Simulation summary

- Na3Nd2DyTe6 (space group C2/m, No. 12): r2SCAN+rVV10 effective mass of holes in the a direction 0.43 m0, m*h,b 0.43 m0, effective mass of holes along c* 1.8 m0
- CsCuH2 (space group R-3m, No. 166): r2SCAN shifted to the HSE06 gap calculated E_onset − Eg 0.56 eV, direct absorption onset at α = 10 μm⁻¹ 2.48 eV, linear absorption coefficient (direct transitions, 589 nm) 2.2 per μm, η_max of an ideal 0.5 μm thick solar cell (direct transitions only) 17.9 %
- Cs4CaPu3O12 (space group R-3, No. 148): r2SCAN+U bandgap calculated with spin–orbit coupling (SOC) 1.13 eV
- Pd2PtAgAu4 (space group P4/mmm, No. 123): DFT (r2SCAN) Fermi-level DOS including spin-orbit effects 0.41 per eV per atom
- NbMn4P2 (space group P4_2/mnm, No. 136): DFT (r2SCAN) avg. Bader vol. (Nb) 14.2 Å^3, avg. Bader vol. (Mn) 10.4 Å^3, avg. Bader vol. (P) 15.7 Å^3
- ScNi5P (space group P4/mmm, No. 123): hybrid DFT (HSE06) calculated electronic band gap 0.00 eV
- Tl2AgNbS4 (space group Fddd, No. 70): r2SCAN+rVV10 shifted to the HSE06 gap refractive index in the long-wavelength limit 2.62, high-frequency relative permittivity 6.88, real refractive index (589 nm) 2.86, Δn (long-wavelength limit) 0.067, birefringence Δn at 589 nm 0.072, direct absorption onset at α = 1 μm⁻¹ 3.01 eV
- CaMg3Si4O12 (space group C2, No. 5): DFT (r2SCAN) avg. Bader vol. (Ca) 11.2 Å^3, avg. Bader vol. (Mg) 4.9 Å^3, avg. Bader vol. (Si) 2.8 Å^3, avg. Bader vol. (O) 15.0 Å^3
- TiTa2Fe8Al (space group P3m1): DFT (r2SCAN) Fermi-level DOS projected onto Ti 3d orbitals (per eV per Ti atom) 0.80, Fermi-level DOS projected onto Ta 5d orbitals (per eV per Ta atom) 0.66, Fermi-level DOS projected onto Fe 3d orbitals (per eV per Fe atom) 0.52, Fermi-level DOS projected onto Al 3p orbitals (per eV per Al atom) 0.36
- Pb2MnTeO6 (space group Fm-3m, No. 225): r2SCAN + SOC MCA constant -0.11 MJ/m³, MAE -0.091 meV per magnetic atom
- ScMgPtZn (space group F-43m, No. 216): DFT (r2SCAN) G-modulus 44.5 GPa, Young's modulus E 117 GPa, Poisson's ratio ν 0.32, crystallographic density Dx 8.08 g/cm^3, bulk modulus −V(∂P/∂V) 106 GPa, universal anisotropy index A^U 1.6
- Zn2SnSb3 (space group Cc, No. 9): r2SCAN+rVV10 ρ × λ (worst axis) 31.2 ×10⁻¹⁶ Ω m²
- ZrNb2 (space group I4/mmm): DFT (r2SCAN) EFG Vzz (Zr) -7.11 ×10²¹ V/m², η of the EFG at Zr 0.00, unsigned quadrupole coupling constant (QCC) of Zr 30.3 MHz, highest Zr NQR frequency 9.08 MHz, EFG Vzz (Nb) 5.04 ×10²¹ V/m², η of the EFG at Nb 0.00
- CeFe2Al10 (space group Cmcm, No. 63): DFT (r2SCAN) largest magnetic moment from the spin density integrated over an atomic sphere 1.23 Bohr magnetons, energy of the lowest competing magnetic order relative to the lowest altermagnetic order -6.5 meV per magnetic atom
- Rb2OsF8 (space group Imm2, No. 44): r2SCAN shifted to the HSE06 gap direct absorption onset at α = 1 μm⁻¹ 6.05 eV, calculated E_onset − Eg 2.81 eV, direct absorption onset at α = 10 μm⁻¹ 6.16 eV, linear absorption coefficient (direct transitions, 589 nm) 0.00 per μm, η_max of an ideal 0.5 μm thick solar cell (direct transitions only) 0.2 %
- Y2Rh4ZnGa3 (space group P-4m2, No. 115): DFT (r2SCAN) 400–700 nm absorption cross section per volume of a sphere in water in the small-particle limit 18 μm²/μm³, 700–1350 nm absorption cross section per volume of a sphere in water in the small-particle limit 4.8 μm²/μm³
- BaRh2In (space group P63/mmc): DFT (r2SCAN) cell volume per atom 25.9 Å3/atom
- Mg6PdIn2 (space group P-62m, No. 189): DFT (r2SCAN) elastic constant C11 99.2 GPa, elastic constant C12 30.5 GPa, elastic constant C13 36.2 GPa, elastic constant C33 58.9 GPa, elastic constant C44 21.1 GPa
- Cu3Au2Si (space group Cm, No. 8): DFT (r2SCAN) D(EF) 0.28 per eV per atom
- K4LiPa3Te8 (space group R-3m, No. 166): r2SCAN+rVV10 shortest Pa–Te bond length 3.10 Å, shortest Li–Te bond length 3.12 Å, shortest K–Te bond length 3.46 Å
- TlAuUTe3 (space group P2_1/m, No. 11): r2SCAN+rVV10 Fermi-level DOS including spin-orbit effects 0.55 per eV per atom
- ErYNCl3 (space group C2/m, No. 12): r2SCAN+rVV10 shifted to the HSE06 gap refractive index in the long-wavelength limit 1.99, high-frequency relative permittivity 3.95, real refractive index (589 nm) 2.04, Δn (long-wavelength limit) 0.057, birefringence Δn at 589 nm 0.065, Abbe number Vd 28
- K2Cr2TiS6 (space group C2/m, No. 12): DFT (r2SCAN) DOS effective mass md* of the conduction band 6.4 m0, effective density of states at the conduction band edge at room temperature 4.1e+20 cm⁻³, E(next same-spin CB) − E(lowest CB) 0.00 eV, hole effective mass mh* 1.2 m0, density of states effective mass of holes 2.5 m0, NV (300 K) 9.8e+19 cm⁻³
- MgAl (space group I4_1/a, No. 88): DFT (r2SCAN) ε″ (interband, 3 eV) 9.8, ε″ (interband, 5 eV) 1.7